At the PBEsol level, BaPbZr2O6 (space group P4/mmm) (+1% biaxial strain in the (001) plane) shows a calculated minimum vertical band gap of 3.292 eV.
According to rev-vdW-DF2, MoNbS₈W₂ (space group Pmm2, orthorhombic) has a theoretical density of 6.177 g/cm3, an average nearest-neighbor distance ⟨dNN⟩ of 2.421 angstrom, a cell length a of 3.212 angstrom, a b of 12.22 angstrom, a unit cell dimension c of 5.570 angstrom and an average distance from the S site to its 3 nearest neighbors of 2.429 angstrom.